Computed values

TASK predicts that an O vacancy with 2 N in place of 2 O beside it near the interface of orthorhombic Hf0.5Zr0.5O2(100) on amorphous Al2O3 (within non-crystalline Al2O3, 0.0 Å from interface no. 1) (remark: one site in one model; the defect moves or rebonds away from this site; includes a wider rearrangement of the stack; the same calculation in HSE06 missed its lab check) has an E(0/-1) − E_v, orthorhombic Hf0.5Zr0.5O2 of 4.58 eV and an E(-1/-2) − E_v, orthorhombic Hf0.5Zr0.5O2 of 4.33 eV.